Computed values

compound, symmetry, system, method, remark, result
the reaction cyclo[CCCHCHCHCH]* + O* → cyclo[CCCCHCHCH]* + OH* on Rh(211), -, -, r2SCAN+rVV10//rev-vdW-DF2, not checked against measurements; the slab's lower magnetic state isn't used, reaction energy with each species adsorbed separately 0.12 eV
4H-SiC, P63mc, "B on Si's site next to interstitial F, in its lowest form at each charge", HSE, not checked against measurements, "V_rel (q = 0) 3.9 Å³; slope of the defect formation energy versus biaxial strain in the (001) plane (tensile positive) for charge state 0 161 meV/%; strain sensitivity of the defect formation energy under [100] uniaxial tensile stress, signed minimum over orientations (q = 0) 55 meV/%; strain derivative of the defect formation energy for uniaxial stress along [100] (tensile strain positive), charge state 0, maximum over defect orientations 76 meV/%"